* polar orthorhombic (Pca21) HfO2 with Sc on 12.5% of the cation sites and Mo on 6.25% of the cation sites, stress-free, one quasi-random Hf26Sc4Mo2O64 cell, uniform polarization reversal with the polar and spacer layers swapping roles: LDA (remark: the same calculation in r2SCAN+rVV10 missed its lab check; another path to the same state is lower; real films switch at far lower fields) Ec,int from the path's maximum slope, forward direction 15.8 MV/cm, Ec (intrinsic, max. path slope, backward) 16.1 MV/cm
* wurtzite AlN with Mg on 16.7% of the cation sites and Si on 16.7% of the cation sites, (0001) film at 0% biaxial strain, one quasi-random Al32Mg8Si8N48 cell, uniform polarization reversal through the layered hexagonal structure: LDA (remark: the same calculation in r2SCAN+rVV10 missed its lab check; real films switch at far lower fields) Ec,int from the path's maximum slope, forward direction 37.3 MV/cm, Ec (intrinsic, max. path slope, backward) 37.4 MV/cm
* wurtzite AlN with Si on 6.25% of the cation sites and compensating vacancies on 2.08% of the cation sites, (0001) film at +2% biaxial strain, one quasi-random Al44Si3N48 cell, uniform polarization reversal through the layered hexagonal structure: LDA (remark: the same calculation in r2SCAN+rVV10 missed its lab check; real films switch at far lower fields) Ec,int from the path's maximum slope, forward direction 25.3 MV/cm, Ec (intrinsic, max. path slope, backward) 25.5 MV/cm
* polar Pca2₁ phase of HfO2 with 12.5 cat.% Gd and compensating vacancies on 3.12% of O sites, (001) film, 0% biaxial strain, Hf28Gd4O62 SQS cell, homogeneous polarization switching via Pbcm with O crossing the cation planes: LDA (remark: the same calculation in r2SCAN+rVV10 missed its lab check; real films switch at far lower fields) Ec,int from the path's maximum slope, forward direction 21.8 MV/cm, Ec (intrinsic, max. path slope, backward) 31.0 MV/cm
* polar Pca2₁ phase of ZrO2 with 12.5 cat.% Ce, (111)-oriented film at 0% epitaxial strain, biaxial, one Zr28Ce4O64 special quasirandom structure, uniform switching through the t-phase: LDA (remark: the same calculation in r2SCAN+rVV10 missed its lab check; real films switch at far lower fields) Ec,int from the path's maximum slope, forward direction 7.5 MV/cm, Ec (intrinsic, max. path slope, backward) 7.2 MV/cm
* polar orthorhombic (Pca21) HfO2 with Sn on 6.25% of the cation sites, (111) film at -2% biaxial strain, one quasi-random Hf30Sn2O64 cell, uniform polarization reversal with oxygen crossing the cation planes, through Pbcm: LDA (remark: the same calculation in r2SCAN+rVV10 missed its lab check; real films switch at far lower fields) Ec,int from the path's maximum slope, forward direction 19.8 MV/cm, Ec (intrinsic, max. path slope, backward) 18.4 MV/cm
* Hf0.5Zr0.5O2 in the polar orthorhombic Pca2_1 structure with La replacing 6.25% and Ce replacing 3.12% of the cations, charge-balanced by vacancies on 1.56% of the O sites, zero external stress, one special quasi-random Zr15Hf14La2CeO63 cell, domain-wall-free switching with interchange of the spacer and polar layers: r²SCAN+rVV10 (remark: this method missed its lab check; real films switch at far lower fields) Ec,int from the path's maximum slope, forward direction 9.8 MV/cm, Ec (intrinsic, max. path slope, backward) 8.1 MV/cm
* polar orthorhombic (Pca21) HfO2 with Ti on 6.25% of the cation sites, (001) film at 0% biaxial strain, one quasi-random Hf30Ti2O64 cell, uniform polarization reversal with oxygen crossing the cation planes, through Pbcm: r²SCAN+rVV10 (remark: this method missed its lab check; real films switch at far lower fields) Ec,int from the path's maximum slope, forward direction 16.8 MV/cm, Ec (intrinsic, max. path slope, backward) 16.8 MV/cm